With r2SCAN+rVV10, we obtain for the reaction Si2H6(g) → Si2H5* + H* (dissociative adsorption; Si2H5 goes to the P atom and H to the Si atom) at the two atoms of one dimer (bare Si and bare P) on unpassivated, adsorbate-free Si(001) surface, 2×1 (surface supercell of 2.36 nm²) a r(Si-P), bond formed, in the product geometry of 2.28 Å and a r(H-Si), bond formed, in the product geometry of 1.49 Å.